Simulation summary

We ran DD-PBE0 on HSE06 geometries on Re on the Si site (Re_Si) in 4H-SiC (4H polytype, charge +1, spin 1, on the quasi-cubic site of Si, about C3v symmetry, nucleus: C with 4 Si at 1.87 to 1.90 Å, 4.75 Å from the atom with the most spin, mean of 6 alike) and found that its isotropic ¹³C hyperfine coupling a is 1.58 MHz, its axial ¹³C hyperfine coupling b (A∥ = a + 2b) is 0.25 MHz and its net spin on the atom (in its Voronoi cell) is 0.003 electrons.
We ran PBEsol on HSE06 geometries on the Mg-N pair (Mg_C–N_C) in diamond (C) (charge +1, spin 1, about C3v symmetry, nucleus: C with 4 C at 1.49 to 1.56 Å, 1.49 Å from the atom with the most spin, mean of 6 alike) and found that its isotropic ¹³C hyperfine coupling a is -4.77 MHz, its axial ¹³C hyperfine coupling b (A∥ = a + 2b) is 1.39 MHz and its net spin on the atom (in its Voronoi cell) is 0.017 electrons.